DFT results

When KMn4O8 [C2/m, monoclinic] is calculated with PBE+U, the length of lattice vector a is 10.35 Å, the lattice parameter b is 5.815 Å, the c-axis length is 7.424 Å and the lattice angle β of the conventional cell is 117.1 degrees. When CoSBr [Pmmn, orthorhombic] is calculated with DFT-PBE, the DOS within ~0.2 eV of EF is 0.302 states/eV per atom and the maximum local spin moment is 0.015 μ_B.